Calculated properties

SiO2 (Ama2) | GGA-PBE | density ρ: 2.12 g/cm3 | energy relative to competing phases: 2 meV per atom | E_coh per atom: 6.39 eV per atom; vs measured: SiO2 (amorphous, fused silica): density 2.21 g/cm³ (298 K); SiO2 (phase not stated): cohesive energy 6.24 eV per atom (atomization enthalpy at 298 K, from measured heats, thermochemical cycle)
Pa2NTe2 (P-3m1) | vdW-DF-cx (remark: the magnetic order is undecided) | net spin moment: 0.15 μ_B/atom
cesium osmium oxide CsOs2O6 (Fd-3m) | r²SCAN | net spin moment: 0.00 μ_B/atom
NiFe2SbO6 (P1) | r2SCAN+U | maximum magnetic moment on an individual atom: 3.93 Bohr magnetons | μ_0M_s: 0.76 T | ferromagnetic stabilization energy relative to the lowest competing magnetic order: -30 meV per magnetic atom